Relaxed structures from a DFT study of N on O's site near the interface of SiO2 on the polar faces of GaN

They can include metastable forms and reference structures, such as a clean host or a free molecule. Learned potentials proposed many of the starting structures, and made any amorphous part.

A periodic cell (Ga79H6N76O72Si33, charge -1), relaxed in r2SCAN:
266
Lattice="11.4786 0 0 -0.4415 11.4701 0 0.483 -0.349 25.1699" pbc="T T T"
N 2.301 8.883 0.438
N 8.517 7.111 0.624
N 4.485 11.152 0.637
N 9.401 4.169 0.735
N 3.259 5.809 0.663
N 0.15 6.51 0.719
N 5.455 8.045 0.748
N 1.833 0.493 0.836
N 0.996 3.487 0.827
N 6.243 4.91 0.773
N 10.682 9.57 0.801
N 7.639 10.305 0.845
N 10.244 1.157 0.858
N 7.168 2.022 0.976
N 4.088 2.753 0.974
Ga 6.736 0.154 1.241
Ga 4.084 9.374 1.233
Ga 8.021 5.392 1.323
Ga 1.9 7.099 1.259
Ga 10.262 7.74 1.281
Ga 0.992 10.117 1.296
Ga 3.655 0.92 1.366
Ga 2.756 4.052 1.374
Ga 11.127 4.768 1.355
Ga 5.017 6.255 1.377
Ga 7.241 8.527 1.372
Ga 9.361 10.86 1.422
Ga 0.487 1.714 1.454
Ga 8.963 2.426 1.454
Ga 5.841 3.233 1.564
N 1.898 7.065 3.249
N 4.081 9.33 3.238
N 6.73 0.139 3.314
N 3.643 0.916 3.346
N 2.748 4.008 3.333
N 11.139 4.743 3.322
N 8.051 5.485 3.306
N 4.98 6.27 3.329
N 10.254 7.782 3.27
N 7.193 8.528 3.33
N 1.002 10.084 3.268
N 0.55 1.694 3.392
N 8.945 2.444 3.41
N 9.395 10.847 3.383
N 5.84 3.215 3.477
Ga 1.88 0.395 3.946
Ga 3.209 5.786 3.94
Ga 0.124 6.535 3.906
Ga 5.407 8.064 3.929
Ga 2.336 8.838 3.922
Ga 10.719 9.558 3.931
Ga 7.607 10.338 3.941
Ga 4.538 11.106 3.932
Ga 10.268 1.161 4.006
Ga 7.169 1.899 3.989
Ga 4.053 2.704 3.995
Ga 0.989 3.485 3.969
Ga 9.375 4.238 3.975
Ga 6.301 5.011 4.004
Ga 8.508 7.259 3.954
N 1.877 0.389 5.911
N 7.162 1.922 5.944
N 0.99 3.466 5.915
N 9.369 4.247 5.931
N 3.22 5.769 5.896
N 0.125 6.527 5.886
N 8.503 7.277 5.923
N 5.414 8.057 5.91
N 2.337 8.838 5.894
N 10.735 9.564 5.897
N 7.623 10.332 5.921
N 4.532 11.101 5.919
N 10.276 1.162 5.966
N 4.059 2.705 5.955
N 6.295 5.012 5.953
Ga 3.637 0.9 6.538
Ga 8.929 2.451 6.527
Ga 5.847 3.219 6.547
Ga 11.145 4.735 6.526
Ga 1.902 7.047 6.5
Ga 10.268 7.797 6.533
Ga 9.4 10.822 6.535
Ga 6.744 0.135 6.554
Ga 0.581 1.678 6.552
Ga 2.738 4.003 6.551
Ga 8.049 5.511 6.597
Ga 4.973 6.28 6.575
Ga 7.182 8.556 6.56
Ga 4.102 9.324 6.561
Ga 1.002 10.089 6.562
N 1.927 7.047 8.434
N 6.758 0.138 8.524
N 3.635 0.903 8.502
N 0.6 1.67 8.519
N 8.916 2.451 8.465
N 5.838 3.227 8.505
N 2.712 4.013 8.499
N 11.139 4.715 8.477
N 4.982 6.274 8.545
N 10.261 7.798 8.495
N 7.194 8.557 8.537
N 4.121 9.318 8.548
N 1.01 10.093 8.549
N 9.428 10.809 8.495
N 8.029 5.507 8.567
Ga 10.263 1.172 9.008
Ga 0.158 6.521 8.997
Ga 7.159 1.946 9.124
Ga 4.044 2.728 9.056
Ga 9.37 4.217 9.125
Ga 2.33 8.798 9.135
Ga 4.54 11.134 9.116
Ga 1.901 0.397 9.215
Ga 0.972 3.459 9.179
Ga 6.259 4.983 9.235
Ga 3.209 5.774 9.179
Ga 8.508 7.285 9.194
Ga 5.456 8.03 9.199
Ga 10.743 9.544 9.2
Ga 7.667 10.341 9.162
N 10.232 1.182 10.891
N 3.985 2.759 10.945
N 0.225 6.52 10.866
N 7.125 1.954 11.08
N 9.356 4.203 11.07
N 3.224 5.765 11.107
N 2.37 8.799 11.089
N 7.738 10.366 11.116
N 4.533 11.151 11.107
N 0.9 3.429 11.209
N 8.509 7.269 11.179
N 5.484 8.053 11.228
N 1.926 0.404 11.284
N 6.214 4.955 11.256
N 10.792 9.485 11.25
Ga 4.125 9.341 11.472
Ga 11.105 4.841 11.6
Ga 6.797 0.158 11.699
Ga 3.744 1.045 11.729
Ga 0.434 1.574 11.693
Ga 8.921 2.413 11.663
Ga 5.719 3.118 11.719
Ga 10.349 7.596 11.662
Ga 9.536 10.904 11.672
Ga 2.717 3.997 11.79
Ga 8.016 5.447 11.765
Ga 1.893 7.001 11.786
Ga 7.271 8.618 11.886
Ga 1.096 10.033 11.919
Ga 4.914 6.27 11.956
O 10.639 6.034 13.058
O 10.958 0.313 13.184
O 4.89 2.039 13.204
H 2.73 3.928 13.315
H 1.686 6.949 13.297
O 6.651 -0.162 13.444
O 8.943 1.988 13.43
O 8.184 5.309 13.558
O 7.414 8.939 13.682
O 1.496 9.771 13.665
O 4.814 6.4 13.784
Si 9.828 0.922 14.249
Si 9.608 5.574 14.24
Si 7.08 10.357 14.403
Si 4.972 2.417 14.805
O 8.5 11.123 14.758
O 6.075 3.628 14.87
O 10.136 4.24 14.962
O 3.174 8.083 14.951
Si 2.395 9.502 14.96
O 3.556 10.649 14.983
Si 3.948 6.672 15.121
O 3.522 2.908 15.325
O 2.829 5.486 15.287
O 9.638 6.819 15.278
O 10.6 1.672 15.456
O 5.448 1.2 15.746
O 0.991 3.504 15.663
O 6.111 10.234 15.713
Si 10.905 3.198 15.924
Si 2.504 4.027 15.906
O 7.405 5.801 16.043
Si 4.755 11.081 15.993
Si 6.803 4.277 16.168
O 1.526 9.593 16.309
O 4.809 6.749 16.537
Si 8.544 6.916 16.453
O 7.92 3.237 16.696
O 8.196 8.488 16.682
O 10.494 9.857 16.883
O 5.651 4.407 17.307
O 10.37 3.333 17.464
O 2.643 4.137 17.487
Si 0.498 9.609 17.529
Si 9.02 9.618 17.525
O 4.265 10.811 17.509
O 8.088 10.93 17.705
Si 5.301 5.902 17.857
O 9.154 6.432 17.872
Si 8.842 3.159 18.04
O 0.568 8.194 18.332
O 0.902 10.82 18.544
O 6.636 6.402 18.68
O 8.626 1.777 18.829
Si 2.758 4.869 18.904
O 4.097 5.791 18.924
Si 4.893 -0.169 19.044
Si 8.025 0.289 19.022
O 9.375 9.166 19.041
O 8.362 4.317 19.072
Si 8.168 5.93 19.065
O 6.431 0.305 19.175
O 1.489 5.827 19.179
O 3.973 1.145 19.292
Si 1.03 7.315 19.619
O 2.851 3.641 19.92
O 4.068 10.043 20.02
Si 1.191 -0.159 20.092
O 1.625 1.387 20.312
Si 3.1 2.097 20.29
O 2.312 8.039 20.29
Si 9.425 10.047 20.42
O 8.152 11.043 20.365
O 8.644 6.542 20.464
O 10.707 11.026 20.528
O 11.265 7.127 20.651
Si 2.918 9.382 20.971
O 1.717 10.458 21.057
Si 9.802 7.29 21.326
O 9.44 8.858 21.494
O 3.946 2.258 21.647
O 5.265 0.103 22.378
O 3.331 8.981 22.503
Si 4.758 1.553 22.837
O 9.761 6.613 22.811
O 5.04 4.686 23.412
O 2.46 5.299 23.46
O 1.136 7.714 23.49
O 9.49 10.73 23.543
O 5.942 2.344 23.61
O 9.765 2.282 23.573
O 11.177 4.555 23.637
N 6.501 9.197 23.584
O 0.96 1.112 23.725
O 8.422 4.469 23.697
O 7.14 6.611 23.731
O 4.492 7.132 23.799
Si 2.317 8.745 23.794
O 1.669 10.234 23.849
Ga 5.557 10.763 23.806
O 3.564 1.166 23.93
Ga 0.818 5.951 23.922
Ga 10.653 0.802 24.029
Ga 6.638 4.078 23.991
Si 3.91 5.597 24.029
Si 8.715 6.983 24.022
Si 9.842 3.779 24.082
Si 5.99 7.719 24.12
O 8.893 8.55 24.07
Si 8.095 10.023 24.132
O 7.655 0.009 24.203
Si 2.228 0.319 24.247
H 11.071 9.262 24.95
H 1.446 3.087 24.973
H 7.643 1.611 25.117
H 4.711 2.414 25.133

A periodic cell (Ga79H6N76O72Si33, net moment 1 μB), relaxed in r2SCAN:
266
Lattice="11.4786 0 0 -0.4415 11.4701 0 0.483 -0.349 25.1699" pbc="T T T"
N 2.301 8.844 0.442
N 8.461 7.225 0.507
N 5.414 8.053 0.602
N 9.386 4.181 0.676
N 6.255 4.883 0.732
N 3.233 5.744 0.699
N 0.12 6.483 0.699
N 4.566 11.104 0.74
N 1.905 0.46 0.834
N 1.016 3.471 0.837
N 10.711 9.566 0.832
N 7.717 10.387 0.811
N 10.331 1.187 0.89
N 7.195 1.92 0.87
N 4.099 2.707 0.941
Ga 4.077 9.371 1.222
Ga 8.021 5.432 1.257
Ga 5.01 6.227 1.339
Ga 1.883 7.065 1.264
Ga 10.261 7.739 1.256
Ga 7.181 8.578 1.309
Ga 1.036 10.094 1.325
Ga 6.706 0.112 1.369
Ga 3.734 0.861 1.384
Ga 8.976 2.424 1.411
Ga 2.774 3.997 1.419
Ga 11.126 4.738 1.352
Ga 0.583 1.7 1.489
Ga 5.872 3.179 1.505
Ga 9.453 10.896 1.491
N 8.062 5.499 3.242
N 1.893 7.046 3.243
N 10.251 7.776 3.24
N 4.087 9.295 3.243
N 11.146 4.724 3.308
N 4.992 6.265 3.285
N 7.186 8.545 3.26
N 1.022 10.073 3.285
N 6.762 0.128 3.351
N 3.664 0.904 3.367
N 0.582 1.679 3.411
N 8.951 2.439 3.367
N 5.865 3.192 3.421
N 2.769 3.983 3.354
N 9.416 10.847 3.41
Ga 3.22 5.776 3.932
Ga 0.118 6.521 3.901
Ga 8.502 7.266 3.923
Ga 5.413 8.05 3.926
Ga 2.348 8.813 3.935
Ga 10.742 9.543 3.944
Ga 4.544 11.077 3.939
Ga 1.907 0.38 3.976
Ga 10.286 1.175 4.015
Ga 7.19 1.901 4.001
Ga 4.082 2.685 4.004
Ga 1.003 3.476 3.986
Ga 9.374 4.239 3.951
Ga 6.314 4.998 3.961
Ga 7.631 10.324 3.969
N 1.888 0.379 5.929
N 7.173 1.918 5.941
N 0.997 3.462 5.92
N 9.369 4.243 5.904
N 6.303 5.002 5.913
N 3.23 5.764 5.883
N 0.125 6.52 5.873
N 8.503 7.277 5.89
N 5.429 8.046 5.898
N 2.345 8.826 5.899
N 10.744 9.556 5.898
N 7.635 10.32 5.926
N 4.544 11.087 5.92
N 10.283 1.164 5.964
N 4.077 2.698 5.955
Ga 3.652 0.891 6.548
Ga 8.936 2.452 6.534
Ga 11.145 4.73 6.524
Ga 1.906 7.035 6.501
Ga 10.267 7.789 6.531
Ga 9.412 10.819 6.544
Ga 6.752 0.128 6.561
Ga 0.591 1.673 6.564
Ga 5.859 3.218 6.551
Ga 2.75 3.997 6.551
Ga 8.052 5.508 6.581
Ga 4.984 6.269 6.567
Ga 7.188 8.546 6.57
Ga 4.112 9.311 6.567
Ga 1.012 10.078 6.577
N 1.927 7.04 8.431
N 6.763 0.134 8.524
N 3.642 0.898 8.506
N 0.603 1.666 8.524
N 8.919 2.45 8.464
N 5.844 3.225 8.501
N 2.716 4.008 8.494
N 11.138 4.711 8.471
N 4.988 6.268 8.533
N 10.26 7.794 8.488
N 7.197 8.553 8.537
N 4.126 9.31 8.547
N 9.432 10.808 8.497
N 8.031 5.506 8.55
N 1.013 10.087 8.555
Ga 10.265 1.17 9.017
Ga 0.157 6.517 8.998
Ga 7.162 1.943 9.13
Ga 4.048 2.725 9.059
Ga 9.37 4.217 9.127
Ga 2.333 8.79 9.141
Ga 4.544 11.127 9.123
Ga 1.906 0.393 9.223
Ga 0.974 3.458 9.182
Ga 6.263 4.981 9.236
Ga 3.213 5.769 9.176
Ga 8.509 7.28 9.199
Ga 5.459 8.023 9.204
Ga 10.744 9.539 9.207
Ga 7.671 10.338 9.171
N 10.229 1.181 10.896
N 3.983 2.758 10.946
N 0.222 6.519 10.865
N 7.122 1.953 11.082
N 9.352 4.204 11.07
N 3.224 5.764 11.101
N 2.37 8.796 11.093
N 7.736 10.365 11.123
N 4.532 11.149 11.111
N 0.898 3.43 11.208
N 8.505 7.27 11.181
N 5.483 8.048 11.229
N 10.788 9.484 11.25
N 1.925 0.404 11.287
N 6.214 4.954 11.252
Ga 4.125 9.338 11.48
Ga 11.102 4.84 11.603
Ga 6.795 0.158 11.707
Ga 3.744 1.046 11.736
Ga 0.432 1.574 11.697
Ga 8.917 2.413 11.668
Ga 5.716 3.118 11.723
Ga 10.347 7.594 11.667
Ga 9.534 10.904 11.683
Ga 2.716 3.998 11.792
Ga 8.014 5.448 11.769
Ga 1.891 6.997 11.786
Ga 7.266 8.618 11.898
Ga 1.093 10.031 11.92
Ga 4.912 6.265 11.957
O 10.632 6.037 13.059
O 10.946 0.314 13.194
O 4.878 2.055 13.21
H 2.724 3.941 13.318
H 1.678 6.934 13.295
O 8.931 1.99 13.434
O 6.635 -0.151 13.453
O 8.175 5.32 13.563
O 7.38 8.945 13.696
O 1.466 9.774 13.671
O 4.803 6.367 13.785
Si 9.6 5.581 14.243
Si 9.814 0.925 14.258
Si 7.056 10.367 14.418
Si 4.956 2.442 14.81
O 8.484 11.126 14.766
O 6.06 3.65 14.873
O 3.188 8.097 14.899
Si 2.391 9.505 14.946
O 10.121 4.246 14.967
O 3.536 10.668 14.971
Si 3.939 6.681 15.115
O 3.508 2.934 15.338
O 2.812 5.507 15.325
O 9.631 6.827 15.28
O 10.581 1.679 15.468
O 0.974 3.515 15.675
O 6.086 10.261 15.733
O 5.428 1.223 15.751
Si 10.888 3.206 15.932
Si 2.484 4.041 15.928
O 7.381 5.839 16.044
Si 4.722 11.107 15.993
Si 6.779 4.314 16.168
O 1.549 9.556 16.315
Si 8.528 6.946 16.443
O 4.796 6.791 16.531
O 7.898 3.286 16.711
O 8.192 8.526 16.655
O 10.515 9.866 16.867
O 5.622 4.446 17.305
O 10.35 3.351 17.473
O 2.604 4.131 17.517
Si 0.51 9.602 17.522
Si 9.031 9.649 17.487
O 4.19 10.854 17.503
O 8.133 10.982 17.68
Si 5.272 5.941 17.851
O 9.122 6.483 17.877
Si 8.821 3.204 18.05
O 0.55 8.195 18.345
O 0.917 10.818 18.535
O 6.604 6.435 18.688
O 8.578 1.822 18.839
Si 2.742 4.882 18.92
O 4.059 5.835 18.909
Si 4.865 -0.157 19.04
Si 8.01 0.32 18.981
O 9.368 9.19 19.014
O 6.421 0.266 19.113
O 8.357 4.367 19.091
Si 8.136 5.976 19.066
O 1.458 5.819 19.223
O 3.997 1.175 19.367
Si 0.995 7.312 19.632
O 2.898 3.676 19.961
O 4.026 10.035 19.999
Si 1.187 -0.123 20.065
O 1.613 1.422 20.285
Si 3.091 2.126 20.334
O 2.265 8.039 20.325
O 8.122 11.067 20.342
Si 9.421 10.101 20.358
O 8.596 6.618 20.47
O 10.686 11.096 20.482
O 11.221 7.152 20.668
Si 2.872 9.394 20.959
O 1.686 10.488 21.06
Si 9.758 7.373 21.308
O 9.447 8.959 21.487
O 3.836 2.252 21.763
O 5.471 0.256 21.933
O 3.315 9.037 22.505
Si 4.839 1.49 22.761
O 9.667 6.79 22.845
N 5.835 8.754 22.848
Ga 5.894 10.548 22.895
O 1.215 7.596 23.442
O 4.957 4.527 23.472
O 11.064 4.593 23.506
O 7.822 -0.288 23.646
O 6.019 2.247 23.567
O 9.853 2.194 23.596
O 8.381 4.344 23.587
O 2.343 4.998 23.555
O 1.195 1.158 23.71
O 6.998 6.474 23.68
O 4.248 6.94 23.783
O 8.179 8.627 23.812
Si 2.323 8.684 23.801
O 9.931 10.613 23.824
O 3.815 0.776 23.853
Ga 0.785 5.875 23.913
O 1.578 10.138 23.89
Si 9.817 3.737 24.02
Ga 6.619 4.011 23.956
Si 8.523 7.043 23.955
Si 5.755 7.521 23.996
Ga 10.925 0.858 24.095
Si 3.783 5.386 24.076
Si 2.36 0.209 24.242
Si 8.456 10.159 24.234
H 7.621 1.544 25.015
H 1.511 3.067 24.983
H 11.154 9.343 24.986
H 4.685 2.352 25.096

A periodic cell (Ga79H6N76O72Si33, charge +4, net moment 1 μB), relaxed in r2SCAN:
266
Lattice="11.4786 0 0 -0.4415 11.4701 0 0.483 -0.349 25.1699" pbc="T T T"
N 8.444 7.114 0.429
N 2.309 8.857 0.409
N 5.419 7.984 0.64
N 4.57 11.099 0.58
N 9.413 4.163 0.709
N 6.269 4.847 0.721
N 3.232 5.744 0.661
N 0.14 6.479 0.683
N 7.69 10.298 0.698
N 1.875 0.468 0.802
N 10.29 1.154 0.826
N 1.009 3.461 0.816
N 10.694 9.539 0.758
N 7.198 1.918 0.914
N 4.108 2.712 0.94
Ga 10.261 7.712 1.217
Ga 4.056 9.333 1.221
Ga 1.888 7.071 1.26
Ga 7.223 8.492 1.26
Ga 1.011 10.094 1.286
Ga 6.747 0.096 1.38
Ga 3.684 0.882 1.354
Ga 8.986 2.398 1.443
Ga 2.76 3.992 1.41
Ga 11.16 4.745 1.375
Ga 8.03 5.378 1.351
Ga 4.991 6.163 1.374
Ga 9.433 10.852 1.422
Ga 0.54 1.692 1.464
Ga 5.869 3.152 1.54
N 1.904 7.039 3.229
N 10.249 7.757 3.201
N 7.202 8.514 3.208
N 4.097 9.302 3.193
N 1.017 10.061 3.243
N 6.755 0.098 3.316
N 3.675 0.879 3.312
N 2.768 3.973 3.34
N 11.153 4.72 3.312
N 8.061 5.47 3.276
N 4.993 6.237 3.291
N 9.405 10.828 3.344
N 0.572 1.668 3.38
N 8.959 2.423 3.376
N 5.866 3.178 3.434
Ga 1.901 0.369 3.944
Ga 3.213 5.761 3.943
Ga 0.124 6.519 3.899
Ga 8.514 7.253 3.924
Ga 5.427 8.037 3.896
Ga 2.344 8.81 3.914
Ga 10.734 9.531 3.908
Ga 7.639 10.293 3.944
Ga 4.543 11.07 3.946
Ga 10.288 1.144 4.006
Ga 7.196 1.884 4.002
Ga 4.077 2.67 3.996
Ga 1.003 3.459 3.982
Ga 9.393 4.216 3.975
Ga 6.311 4.976 3.996
N 1.895 0.377 5.894
N 10.289 1.148 5.947
N 7.18 1.905 5.93
N 4.081 2.685 5.94
N 1.001 3.452 5.911
N 9.38 4.232 5.913
N 6.31 4.991 5.927
N 3.232 5.757 5.889
N 0.134 6.516 5.871
N 8.51 7.265 5.879
N 5.436 8.04 5.864
N 2.353 8.821 5.879
N 10.745 9.549 5.863
N 7.64 10.31 5.893
N 4.551 11.085 5.9
Ga 3.652 0.883 6.539
Ga 8.945 2.437 6.533
Ga 2.753 3.979 6.54
Ga 11.155 4.72 6.523
Ga 1.911 7.033 6.497
Ga 10.272 7.788 6.515
Ga 4.125 9.306 6.538
Ga 1.01 10.08 6.542
Ga 9.416 10.809 6.529
Ga 6.765 0.118 6.551
Ga 0.595 1.663 6.553
Ga 5.864 3.202 6.552
Ga 8.063 5.498 6.586
Ga 4.995 6.266 6.554
Ga 7.197 8.539 6.551
N 6.778 0.132 8.506
N 3.648 0.894 8.493
N 0.611 1.667 8.513
N 8.93 2.447 8.461
N 5.854 3.221 8.501
N 2.724 3.996 8.487
N 11.149 4.709 8.475
N 5.006 6.267 8.526
N 1.936 7.044 8.458
N 10.268 7.795 8.476
N 7.21 8.551 8.516
N 4.147 9.317 8.52
N 1.014 10.098 8.53
N 9.441 10.805 8.479
N 8.044 5.5 8.553
Ga 10.275 1.166 9.01
Ga 0.138 6.511 8.966
Ga 7.176 1.938 9.127
Ga 4.062 2.715 9.052
Ga 9.379 4.209 9.131
Ga 3.249 5.738 9.118
Ga 2.358 8.839 9.067
Ga 4.563 11.138 9.103
Ga 1.911 0.402 9.211
Ga 0.98 3.45 9.184
Ga 6.281 4.975 9.232
Ga 8.517 7.277 9.184
Ga 5.477 8.028 9.179
Ga 10.747 9.542 9.188
Ga 7.683 10.337 9.156
N 10.242 1.185 10.888
N 3.994 2.766 10.938
N 0.209 6.525 10.875
N 7.132 1.955 11.081
N 9.368 4.208 11.079
N 3.245 5.756 11.111
N 2.396 8.844 11.082
N 7.751 10.365 11.105
N 4.549 11.164 11.088
N 0.91 3.433 11.219
N 8.523 7.261 11.161
N 5.501 8.058 11.2
N 10.798 9.484 11.242
N 1.938 0.409 11.289
N 6.214 4.965 11.275
Ga 1.932 7.042 11.339
Ga 4.179 9.367 11.473
Ga 11.106 4.825 11.638
Ga 6.817 0.16 11.71
Ga 3.761 1.05 11.721
Ga 0.432 1.571 11.718
Ga 8.929 2.41 11.668
Ga 5.728 3.114 11.724
Ga 10.331 7.615 11.691
Ga 9.539 10.913 11.672
Ga 2.722 3.964 11.8
Ga 8.029 5.45 11.774
Ga 4.944 6.308 11.933
Ga 7.296 8.617 11.871
Ga 1.074 10.064 11.899
O 10.699 6.071 13.091
O 10.993 0.331 13.183
O 4.883 2.03 13.199
H 2.788 3.952 13.323
O 8.927 1.952 13.422
O 6.185 11.2 13.429
O 8.215 5.349 13.563
O 1.467 9.634 13.639
O 4.633 6.681 13.742
O 7.455 8.872 13.669
Si 9.829 0.905 14.249
Si 9.637 5.585 14.261
Si 7.111 10.291 14.385
O 8.523 11.075 14.709
Si 4.963 2.369 14.812
O 6.026 3.618 14.903
O 10.166 4.225 14.93
O 3.662 10.347 14.943
Si 2.275 9.555 14.993
Si 3.934 6.561 15.163
O 2.697 7.843 15.207
O 2.858 5.36 15.262
O 9.661 6.801 15.33
O 3.51 2.81 15.384
O 10.553 1.651 15.484
O 5.415 1.088 15.672
O 0.978 3.433 15.679
H 1.944 7.428 15.663
O 6.169 10.162 15.716
Si 10.877 3.176 15.934
Si 2.486 3.917 15.953
Si 4.799 10.975 15.971
O 7.374 5.825 16.052
Si 6.772 4.297 16.188
O 1.462 9.759 16.333
O 4.77 6.777 16.534
Si 8.531 6.927 16.471
O 7.888 3.272 16.721
O 8.187 8.502 16.688
O 10.456 9.905 16.881
O 5.601 4.445 17.312
O 10.342 3.365 17.466
O 2.58 4.174 17.515
Si 8.981 9.655 17.521
O 4.245 10.762 17.471
Si 0.43 9.68 17.575
O 8.041 10.957 17.703
Si 5.27 5.927 17.889
O 9.119 6.47 17.91
Si 8.82 3.2 18.059
O 0.582 8.22 18.292
O 0.837 10.852 18.614
O 6.596 6.43 18.709
O 8.591 1.816 18.836
Si 2.711 4.911 18.932
O 4.036 5.858 18.916
Si 4.849 -0.152 18.992
Si 7.97 0.339 19
O 9.391 9.239 19.047
O 6.375 0.345 19.142
O 8.343 4.354 19.108
Si 8.131 5.96 19.09
O 3.905 1.155 19.212
O 1.44 5.866 19.234
Si 0.983 7.367 19.63
O 2.868 3.686 19.946
O 4.026 10.08 20
Si 1.162 -0.094 20.151
Si 3.091 2.123 20.243
O 1.607 1.449 20.34
O 2.245 8.097 20.332
Si 9.395 10.152 20.398
O 8.102 11.11 20.358
O 8.576 6.601 20.506
O 10.674 11.116 20.61
O 11.189 7.241 20.653
Si 2.892 9.438 20.97
O 1.708 10.53 21.114
Si 9.722 7.427 21.3
O 9.363 8.988 21.513
O 3.993 2.221 21.585
O 5.332 0.038 22.311
O 3.365 9.027 22.512
Si 4.806 1.498 22.737
O 9.634 6.896 22.868
O 4.943 4.533 23.437
O 1.185 7.666 23.439
O 7.593 8.962 23.424
O 6.039 2.249 23.516
O 11.078 4.663 23.522
O 2.351 5.064 23.486
N 6.244 9.001 23.455
O 9.76 2.271 23.582
O 6.989 6.478 23.576
O 1.082 1.175 23.672
O 8.488 4.607 23.71
O 4.309 6.964 23.718
O 9.781 10.64 23.675
Si 2.32 8.735 23.764
O 1.62 10.205 23.846
Ga 5.537 10.816 23.819
O 7.692 0.027 23.867
O 3.67 1.069 23.886
Ga 0.821 5.941 23.903
Si 8.579 6.306 23.908
Ga 10.823 0.87 24.029
Ga 6.533 3.954 24.012
Si 3.782 5.412 24.039
Si 9.917 3.76 24.098
Si 5.791 7.428 24.09
Si 2.292 0.291 24.211
Si 8.301 10.354 24.15
H 11.144 9.282 24.908
H 1.502 3.071 24.962
H 7.655 1.52 25.058
H 4.651 2.362 25.094
